Computed values

MgF2(110), ligand transfer F* + SiHCl(CH3)2 → Cl* + SiHF(CH3)2, which hands Cl to a top Mg atom (originally bonded to 5 F), 1.58 nm² cell | r2SCAN+rVV10 | Cl-Mg distance at the transition state (a bond that the reaction forms): 2.48 Å | Si-F distance at the transition state (a bond that the reaction forms): 2.08 Å | Si-Cl distance at the transition state (a bond that the reaction breaks): 2.36 Å | F-Mg distance at the transition state (a bond that the reaction breaks, shorter of two): 1.99 Å | F-Mg distance at the transition state (a bond that the reaction breaks, longer of two): 2.00 Å | lower bound on the transition state's imaginary frequency: 139 cm-1